{"formula": "gallium nitride (GaN)", "case": "gallium-site tin complexed with a nitrogen-site vacancy, defect charge of 0", "xc": "r2SCAN", "remark": "such values missed their lab check, which had only other elements", "initial-state Ga 2p binding-energy shift from the perfect crystal (one atom 2.2 Å from the defect's centre) [eV]": 0.38, "initial-state Ga 2p binding-energy shift from the perfect crystal (mean over 2 atoms 2.4 Å from the defect's centre) [eV]": 0.11, "initial-state Ga 2p binding-energy shift from the perfect crystal (one atom 3.1 Å from the defect's centre) [eV]": 0.06, "initial-state Ga 2p binding-energy shift from the perfect crystal (mean over 2 atoms 3.4 Å from the defect's centre) [eV]": 0.04, "initial-state Ga 2p binding-energy shift from the perfect crystal (one atom 3.9 Å from the defect's centre) [eV]": 0.05, "initial-state Ga 2p binding-energy shift from the perfect crystal (one atom 4.1 Å from the defect's centre) [eV]": 0.13}
{"formula": "beta-Ga2O3", "case": "gallium-site germanium, +1 charge state, on the gallium site with 4 oxygen neighbors between 1.84 and 1.87 Å", "xc": "r2SCAN", "remark": "such values missed their lab check, which had only other elements", "initial-state Ga 2p binding-energy shift from the perfect crystal (one atom 3.0 Å from the defect's centre) [eV]": 0.51, "initial-state Ga 2p binding-energy shift from the perfect crystal (one atom 3.1 Å from the defect's centre) [eV]": 0.51, "initial-state Ga 2p binding-energy shift from the perfect crystal (one atom 3.3 Å from the defect's centre, the lower in value of 2 sorts there) [eV]": 0.36, "initial-state Ga 2p binding-energy shift from the perfect crystal (mean over 2 atoms 3.3 Å from the defect's centre, the higher in value of 2 sorts there) [eV]": 0.42, "initial-state Ga 2p binding-energy shift from the perfect crystal (mean over 2 atoms 3.4 Å from the defect's centre) [eV]": 0.43}
{"formula": "gallium arsenide (GaAs)", "case": "gallium-site boron complexed with a gallium-site vacancy, defect charge of -3", "xc": "r2SCAN", "remark": "such values missed their lab check, which had only other elements; one k-point can split like atoms by about 0.3 eV", "initial-state Ga 2p binding-energy shift from the perfect crystal (mean over 2 atoms 3.2 Å from the defect's centre) [eV]": -0.71, "initial-state Ga 2p binding-energy shift from the perfect crystal (mean over 2 atoms 3.3 Å from the defect's centre) [eV]": -0.71, "initial-state Ga 2p binding-energy shift from the perfect crystal (mean over 2 atoms 4.4 Å from the defect's centre) [eV]": -0.79, "initial-state Ga 2p binding-energy shift from the perfect crystal (mean over 4 atoms 5.2 Å from the defect's centre, the lower in value of 2 sorts there) [eV]": -0.80, "initial-state Ga 2p binding-energy shift from the perfect crystal (mean over 2 atoms 5.2 Å from the defect's centre, the higher in value of 2 sorts there) [eV]": -0.42}
{"formula": "indium gallium zinc oxide (InGaZnO4)", "sg": "P2/m, #10", "case": "oxygen-site vacancy, row-ordered Ga/Zn, charge state 0, at the O site coordinated by 2 Ga (1.88–2.15 Å) and 2 Zn (1.97 Å)", "xc": "r2SCAN", "remark": "such values missed their lab check, which had only other elements", "initial-state Ga 2p binding-energy shift from the perfect crystal (one atom 1.6 Å from the defect's centre) [eV]": 0.15, "initial-state Zn 2p binding-energy shift from the perfect crystal (mean over 2 atoms 1.7 Å from the defect's centre) [eV]": 0.80, "initial-state Ga 2p binding-energy shift from the perfect crystal (one atom 2.4 Å from the defect's centre) [eV]": 0.20}